## NaBiZr2O6 [P4mm]
mBJ results
electron effective mass m*: 1.12 m_0